DFT results

Rb4HgF7 (C2/m, No. 12) | r2SCAN meta-GGA | electron effective mass along the a axis: 18 mₑ